{"compound": "NaBaGaF6", "space_group": "P312", "system": "neutral H interstitial, 27-atom cell", "method": "LDA", "net spin moment of the cell [μB]": 1}
{"compound": "BiI₂O₂Y", "system": "Se atom occupying an I lattice site (SeI) (next to 1 Bi, 4 I, 4 O and 4 Y) in a sheet, 1 out of 8", "method": "r²SCAN+D3(BJ)", "net spin moment of the cell [μB]": 1, "largest spin moment on one atom [μB]": 0.704}
{"compound": "Mg₂O₄Zr", "space_group": "C2/m", "system": "neutral Mg vacancy (VMg), supercell of 42 atoms", "method": "r²SCAN", "net spin moment of the cell [μB]": 2, "largest spin moment on one atom [μB]": 0.544}
{"compound": "GaAl3Sb4", "space_group": "Cc", "system": "Ti substituting for Al (site 1 of 3), 1 in 12", "method": "r²SCAN+D3(BJ)-ATM", "net spin moment of the cell [μB]": 1, "largest spin moment on one atom [μB]": 0.945}
{"compound": "Pb3Hf2SnO9", "space_group": "P3m1", "system": "neutral Hf vacancy (site 2 of 2), 30-atom cell", "method": "PBEsol", "remark": "doubtful: the moment doesn't fit the electron count, so bands are partly filled on this k-mesh", "net spin moment of the cell [μB]": 2.75, "largest spin moment on one atom [μB]": 0.743}
{"compound": "stannite-type copper zinc tin selenide", "system": "Rh atom occupying a Cu lattice site (RhCu), 25% Rh doping", "method": "rSCAN", "net spin moment of the cell [μB]": 2.078, "largest spin moment on one atom [μB]": 1.292}
{"compound": "tavorite-type FeHO₅S", "system": "neutral O vacancy (VO) (site 2 of 3), supercell of 32 atoms", "method": "LDA+U", "remark": "not the ground state", "net spin moment of the cell [μB]": 20, "largest spin moment on one atom [μB]": 4.402}
{"compound": "CuHO₅SeTl", "space_group": "P2₁/m", "system": "Sn atom occupying a Tl lattice site (SnTl), 1 out of 4", "method": "BEEF-vdW", "remark": "not the ground state", "net spin moment of the cell [μB]": 3.001, "largest spin moment on one atom [μB]": 0.571}